Relaxed structures from a DFT study of these cases:
- Pd in place of one Si atom 0.6 Å below the Ni-terminated δ-Ni2Si(100) surface; axes b < a < c
- Pd in place of one Si atom 3.1 Å below the Ni-terminated δ-Ni2Si(100) surface; axes b < a < c
- Pd in place of one Si atom 3.5 Å below the Ni-terminated δ-Ni2Si(100) surface; axes b < a < c

They can include metastable forms, forms that only their symmetry keeps from distorting, and reference structures, such as a clean host or a free molecule. Many lattices were held, and may come from another functional. Learned potentials proposed many of the starting structures, and made any amorphous part.

A slab (40 Ni, 1 Pd and 19 Si atoms), relaxed in rev-vdW-DF2 with the first 24 atoms held:
60
Lattice="7.9554 0 0 -3.4654 6.5672 0 0 0 25.6" pbc="T T F"
Ni 0.833 1.489 5.5
Ni -0.9 4.773 5.5
Ni 3.056 2.662 6.145
Ni 1.323 5.945 6.145
Si 6.811 0.446 6.372
Si 5.078 3.729 6.372
Si 2.833 0.446 6.732
Si 1.101 3.729 6.732
Ni -0.922 2.662 6.958
Ni -2.655 5.945 6.958
Ni 4.811 1.489 7.603
Ni 3.078 4.773 7.603
Ni 1.412 1.794 8.006
Ni -0.321 5.078 8.006
Ni 7.145 0.622 8.652
Ni 5.412 3.905 8.652
Si 3.39 2.838 8.878
Si 1.657 6.122 8.878
Si -0.588 2.838 9.238
Si -2.321 6.122 9.238
Ni 3.167 0.622 9.464
Ni 1.434 3.905 9.464
Ni 5.39 1.794 10.109
Ni 3.657 5.078 10.109
Ni 0.814 1.479 10.532
Ni -0.91 4.767 10.519
Ni 1.318 5.943 11.123
Ni 3.051 2.66 11.155
Si 6.807 0.444 11.42
Si 5.081 3.731 11.371
Si 2.823 0.446 11.752
Si 1.095 3.722 11.752
Ni -0.919 2.661 12.023
Ni -2.654 5.948 12.023
Ni 4.813 1.454 12.588
Ni 3.05 4.795 12.587
Ni 1.347 1.761 13.031
Ni -0.327 5.075 12.986
Ni 5.43 3.914 13.612
Ni 7.097 0.597 13.712
Si 3.389 2.838 13.83
Si 1.634 6.109 13.962
Ni 3.114 0.613 14.41
Si -0.655 2.785 14.352
Ni 1.397 3.867 14.41
Si -2.402 6.096 14.352
Ni 5.254 1.856 15.066
Ni 3.632 4.931 15.066
Ni -0.786 4.832 15.442
Ni 0.883 1.515 15.605
Ni 2.964 2.613 16.068
Ni 1.216 5.888 16.183
Pd 6.79 0.434 16.63
Ni -1.009 2.814 16.732
Si 4.876 3.621 16.738
Ni -2.578 5.786 16.732
Si 2.773 0.436 16.767
Si 1.059 3.684 16.768
Ni 4.668 1.463 17.447
Ni 2.977 4.668 17.447

A slab (40 Ni, 1 Pd and 19 Si atoms), relaxed in rev-vdW-DF2 with the first 24 atoms held:
60
Lattice="7.9554 0 0 -3.4654 6.5672 0 0 0 25.6" pbc="T T F"
Ni 0.833 1.489 5.5
Ni -0.9 4.773 5.5
Ni 3.056 2.662 6.145
Ni 1.323 5.945 6.145
Si 6.811 0.446 6.372
Si 5.078 3.729 6.372
Si 2.833 0.446 6.732
Si 1.101 3.729 6.732
Ni -0.922 2.662 6.958
Ni -2.655 5.945 6.958
Ni 4.811 1.489 7.603
Ni 3.078 4.773 7.603
Ni 1.412 1.794 8.006
Ni -0.321 5.078 8.006
Ni 7.145 0.622 8.652
Ni 5.412 3.905 8.652
Si 3.39 2.838 8.878
Si 1.657 6.122 8.878
Si -0.588 2.838 9.238
Si -2.321 6.122 9.238
Ni 3.167 0.622 9.464
Ni 1.434 3.905 9.464
Ni 5.39 1.794 10.109
Ni 3.657 5.078 10.109
Ni 0.874 1.507 10.505
Ni -0.863 4.797 10.505
Ni 3.084 2.657 11.153
Ni 1.335 5.971 11.153
Si 6.842 0.454 11.342
Si 5.103 3.75 11.341
Si 2.852 0.456 11.839
Si 1.136 3.748 11.753
Ni -0.887 2.68 11.899
Ni -2.629 5.959 11.928
Ni 4.887 1.529 12.583
Ni 3.097 4.783 12.583
Ni 1.385 1.836 13.043
Ni -0.301 5.033 13.042
Ni 7.098 0.615 13.574
Ni 5.379 3.871 13.572
Si 3.393 2.897 13.912
Si 1.708 6.091 13.914
Si -0.649 2.807 14.171
Ni 3.322 0.704 14.326
Ni 1.327 3.848 14.518
Pd -2.274 6.146 14.481
Ni 3.498 4.993 15.084
Ni 5.466 1.837 15.183
Ni 0.39 1.555 15.844
Ni -1.096 4.371 15.845
Ni 2.767 2.52 16.076
Ni 1.042 5.787 16.076
Si 2.491 0.265 16.508
Si 6.469 0.295 16.836
Si 4.761 3.533 16.837
Si 0.834 3.588 16.873
Ni -2.952 5.789 16.928
Ni 4.442 1.295 17.372
Ni -1.226 2.501 17.381
Ni 2.789 4.62 17.414

A slab (40 Ni, 1 Pd and 19 Si atoms), relaxed in rev-vdW-DF2 with the first 24 atoms held:
60
Lattice="7.9554 0 0 -3.4654 6.5672 0 0 0 25.6" pbc="T T F"
Ni 0.833 1.489 5.5
Ni -0.9 4.773 5.5
Ni 3.056 2.662 6.145
Ni 1.323 5.945 6.145
Si 6.811 0.446 6.372
Si 5.078 3.729 6.372
Si 2.833 0.446 6.732
Si 1.101 3.729 6.732
Ni -0.922 2.662 6.958
Ni -2.655 5.945 6.958
Ni 4.811 1.489 7.603
Ni 3.078 4.773 7.603
Ni 1.412 1.794 8.006
Ni -0.321 5.078 8.006
Ni 7.145 0.622 8.652
Ni 5.412 3.905 8.652
Si 3.39 2.838 8.878
Si 1.657 6.122 8.878
Si -0.588 2.838 9.238
Si -2.321 6.122 9.238
Ni 3.167 0.622 9.464
Ni 1.434 3.905 9.464
Ni 5.39 1.794 10.109
Ni 3.657 5.078 10.109
Ni 0.754 1.447 10.55
Ni -0.913 4.765 10.547
Ni 2.982 2.623 11.063
Ni 1.318 5.942 11.114
Si 5.081 3.731 11.373
Si 6.739 0.408 11.61
Si 2.855 0.426 11.807
Si 1.096 3.758 11.806
Ni -0.911 2.648 12.057
Ni -2.66 5.962 12.057
Ni 4.713 1.693 12.533
Ni 3.191 4.576 12.532
Ni 1.416 1.797 13.031
Ni -0.468 5 13.068
Ni 5.389 3.894 13.666
Pd 1.661 6.124 13.68
Ni 7.267 0.687 13.846
Si 3.365 2.825 14.023
Si -0.647 2.86 14.389
Si -2.337 6.062 14.39
Ni 3.074 0.622 14.558
Ni 1.382 3.828 14.558
Ni 5.315 1.849 15.108
Ni 3.66 4.986 15.109
Ni -0.815 4.817 15.647
Ni 0.925 1.538 15.651
Ni 1.307 5.937 16.117
Ni 3.029 2.647 16.253
Si 6.766 0.421 16.598
Ni -0.933 2.671 16.799
Ni -2.653 5.931 16.8
Si 2.859 0.419 16.867
Si 4.994 3.685 16.888
Si 1.092 3.764 16.867
Ni 4.841 1.433 17.46
Ni 3.049 4.828 17.46
